TaCoSr₂O₆ [Fm3̄m, No. 225] by r2SCAN+U -> B<sub>0</sub> 191 GPa
RhPb<sub>2</sub> [#140] by DFT-r2SCAN -> B<sub>0</sub> 92 GPa
LaYNi<sub>2</sub>C<sub>4</sub> [#38] by DFT-r2SCAN -> B<sub>0</sub> 154 GPa
Rb<sub>2</sub>NiO<sub>2</sub> [#139] by r2SCAN+rVV10 -> B<sub>0</sub> 32 GPa
Ti2Ni3Ga [P-3m1] by DFT-r2SCAN -> B<sub>0</sub> 175 GPa
BaReO<sub>4</sub>Cl [#31] by r2SCAN+rVV10 -> B<sub>0</sub> 44 GPa
CdCl2-type NiCl<sub>2</sub> by r2SCAN+rVV10 -> B<sub>0</sub> 32 GPa [lab value: bulk modulus = 25.3 GPa]
BaPdSi<sub>2</sub>O<sub>6</sub> [#139] by r2SCAN+rVV10 -> B<sub>0</sub> 88 GPa
NaLi2LaBi2 [P-3m1] by DFT-r2SCAN -> B<sub>0</sub> 37 GPa
Co3Sn2S2 [R-3m] by DFT-PBE -> B<sub>0</sub> 102 GPa
orthorhombic Cr<sub>2</sub>B by DFT-PBE -> B<sub>0</sub> 293 GPa
VNi6Be [P4/mmm] by DFT-r2SCAN -> B<sub>0</sub> 226 GPa